According to DFT (PBEsol), tetragonal Ta$_{5}$WMn$_{4}$ in P4/mmm (under 12 GPa pressure) has a volume of 13.9 Å³/atom.
According to DFT (PBEsol), orthorhombic Ti$_{6}$Mn$_{5}$Al in Immm has a volume of 13.1 Å³/atom.
At the PET-OMAD-S (machine-learned potential) level, trigonal In$_{3}$Ga$_{4}$BSb$_{8}$ in P3m1 shows a shear modulus (Hill average) of 22.67 GPa, a Young's modulus (Hill average) of 58.71 GPa, an elastic constant C11 of 75.10 GPa, an elastic constant C12 of 34.42 GPa, an elastic constant C13 of 26.83 GPa and an elastic constant C33 of 104.8 GPa.
According to HSE06 hybrid DFT, cubic W$_{2}$AuSe$_{4}$ in Fd$\bar{3}$m (remark: doubtful: the cells may be in different spin or electronic states, so their differences needn't come from the stated change) has a density of states within about 0.4 eV of the Fermi level of 0.603 states/eV per atom.
At the r2SCAN meta-GGA level, YZn2Ga in Cmcm shows a density of states within about 0.2 eV of the Fermi level of 0.271 states/eV per atom.
According to BLYP, tetragonal Au$_{3}$Bi in I4/mmm has a density of states within about 0.2 eV of the Fermi level of 0.419 states/eV per atom and a mean Fermi velocity of 6.946 10⁵ m/s.
According to r²SCAN+D3(BJ), orthorhombic SiCl$_{2}$F$_{3}$Br in Cmce (under 0.5 GPa pressure) has a volume of 20.3 Å³/atom.
According to SevenNet-0 (machine-learned potential), rhombohedral Hg$_{4}$ZnS$_{4}$Se in R3m has a lowest optical phonon at the zone centre (negative if imaginary) of 17.49 cm⁻¹.